Calculated properties

Task: estimate the HSE06 result for Ca$_{5}$As$_{4}$P$_{4}$ in C2/m.
Answer: hole Fermi surface complexity factor (HSE06) 2.6, HSE06 hole effective mass along the lightest direction 0.48 m₀, largest principal hole effective mass (HSE06) 2.60 m₀, minimum vertical separation between the two highest valence bands near the VBM (HSE06) 0.13 eV, assured N$_{v}$*K* for holes (HSE06) 2.6 and assured m*$_{DOS}$,h (HSE06) 1.31 m₀

Q: What does HSE06 give for Zn$_{2}$NCl in Pna2$_{1}$?
A: The hole Fermi surface complexity factor (HSE06) is 2.2, the HSE06 hole effective mass along the lightest direction is 1.00 m₀, the largest principal hole effective mass (HSE06) is 6.60 m₀, the minimum vertical separation between the two highest valence bands near the VBM (HSE06) is 0.01 eV, the assured N$_{v}$*K* for holes (HSE06) is 2.2 and the assured m*$_{DOS}$,h (HSE06) is 3.29 m₀.

Task: estimate the HSE06 result for ordered AlSb$_{0.5}$As$_{0.5}$ in I-42d.
Answer: hole Fermi surface complexity factor (HSE06) 1.1, HSE06 hole effective mass along the lightest direction 0.45 m₀, largest principal hole effective mass (HSE06) 0.54 m₀, minimum vertical separation between the two highest valence bands near the VBM (HSE06) 0.00 eV, assured N$_{v}$*K* for holes (HSE06) 1.1 and assured m*$_{DOS}$,h (HSE06) 0.53 m₀

Q: What does HSE06 give for zinc-blende InP in F-43m?
A: The hole Fermi surface complexity factor (HSE06) is 2.1, the HSE06 hole effective mass along the lightest direction is 0.54 m₀, the largest principal hole effective mass (HSE06) is 0.54 m₀, the minimum vertical separation between the two highest valence bands near the VBM (HSE06) is 0.00 eV, the assured N$_{v}$*K* for holes (HSE06) is 2.1 and the assured m*$_{DOS}$,h (HSE06) is 0.88 m₀.

Task: estimate the HSE06 result for MgCd2S3 in Cmc21.
Answer: hole Fermi surface complexity factor (HSE06) 1.3, HSE06 hole effective mass along the lightest direction 1.50 m₀, largest principal hole effective mass (HSE06) 1.60 m₀, minimum vertical separation between the two highest valence bands near the VBM (HSE06) 0.01 eV, assured N$_{v}$*K* for holes (HSE06) 1.3 and assured m*$_{DOS}$,h (HSE06) 1.87 m₀

Task: estimate the HSE06 result for indium monoxide in I4/mmm.
Answer: hole Fermi surface complexity factor (HSE06) 8.4, HSE06 hole effective mass along the lightest direction 0.13 m₀, largest principal hole effective mass (HSE06) 4.95 m₀, minimum vertical separation between the two highest valence bands near the VBM (HSE06) 1.82 eV, assured N$_{v}$*K* for holes (HSE06) 8.4 and assured m*$_{DOS}$,h (HSE06) 1.51 m₀

Task: estimate the HSE06 result for chalcopyrite GaAlAs2 in I-42d.
Answer: hole Fermi surface complexity factor (HSE06) 2.0, HSE06 hole effective mass along the lightest direction 0.46 m₀, largest principal hole effective mass (HSE06) 0.46 m₀, minimum vertical separation between the two highest valence bands near the VBM (HSE06) 0.00 eV, assured N$_{v}$*K* for holes (HSE06) 2.0 and assured m*$_{DOS}$,h (HSE06) 0.73 m₀

Task: estimate the HSE06 result for SrS3 in Pc.
Answer: hole Fermi surface complexity factor (HSE06) 1.0, HSE06 hole effective mass along the lightest direction 0.84 m₀, largest principal hole effective mass (HSE06) 1.12 m₀, minimum vertical separation between the two highest valence bands near the VBM (HSE06) 0.71 eV, assured N$_{v}$*K* for holes (HSE06) 1.0 and assured m*$_{DOS}$,h (HSE06) 0.97 m₀

Task: estimate the HSE06 result for zinc-blende ZnO.
Answer: hole Fermi surface complexity factor (HSE06) 2.3, HSE06 hole effective mass along the lightest direction 1.58 m₀, largest principal hole effective mass (HSE06) 1.58 m₀, minimum vertical separation between the two highest valence bands near the VBM (HSE06) 0.00 eV, assured N$_{v}$*K* for holes (HSE06) 2.3 and assured m*$_{DOS}$,h (HSE06) 2.80 m₀

Task: estimate the HSE06 result for chalcopyrite BeSnAs$_{2}$ in I-42d.
Answer: hole Fermi surface complexity factor (HSE06) 0.8, HSE06 hole effective mass along the lightest direction 0.30 m₀, largest principal hole effective mass (HSE06) 0.40 m₀, minimum vertical separation between the two highest valence bands near the VBM (HSE06) 0.08 eV, assured N$_{v}$*K* for holes (HSE06) 0.8 and assured m*$_{DOS}$,h (HSE06) 0.29 m₀

Task: estimate the HSE06 result for BeGeAs2 in I-42d.
Answer: hole Fermi surface complexity factor (HSE06) 1.3, HSE06 hole effective mass along the lightest direction 0.33 m₀, largest principal hole effective mass (HSE06) 0.37 m₀, minimum vertical separation between the two highest valence bands near the VBM (HSE06) 0.03 eV, assured N$_{v}$*K* for holes (HSE06) 1.3 and assured m*$_{DOS}$,h (HSE06) 0.40 m₀

Q: What does HSE06 give for chalcopyrite cadmium tin phosphide?
A: The hole Fermi surface complexity factor (HSE06) is 1.0, the HSE06 hole effective mass along the lightest direction is 0.34 m₀, the largest principal hole effective mass (HSE06) is 0.51 m₀, the minimum vertical separation between the two highest valence bands near the VBM (HSE06) is 0.06 eV, the assured N$_{v}$*K* for holes (HSE06) is 1.0 and the assured m*$_{DOS}$,h (HSE06) is 0.43 m₀.